[r2SCAN] monoclinic cesium lead zirconium fluoride CsPbZrF₇ (space group C2/m, No. 12): volume = 18.7 A^3/atom
[r2SCAN] hexagonal CaBa₃Te₂S₃ (space group P6₃/mcm, No. 193): volume = 31.5 A^3/atom
[HSE06] tetragonal ZnSbO₂Br (space group P4mm, No. 99): calculated band gap = 2.97 eV
[HSE06+D3] trigonal indium gallium sulfide InGaS₃ (space group P-3m1, No. 164): magnetic moment per atom = 0.00 μ_B/atom
[r2SCAN] trigonal Y₂O₂Se (space group P-3m1, No. 164): volume = 17.3 A^3/atom
[r2SCAN] orthorhombic calcium samarium magnesium germanide Ca₂SmMg₄Ge₄(110) (space group Immm, No. 71): work function Φ = 2.22 eV
[PBEsol] orthorhombic actinium nickel thorium nitride AcNi₂Th₂N₅ (space group Immm, No. 71): volume = 13.8 A^3/atom
[r2SCAN] orthorhombic lanthanum indium oxide LaInO₃ (space group Imma, No. 74): ΔHf = -2.77 eV atom⁻¹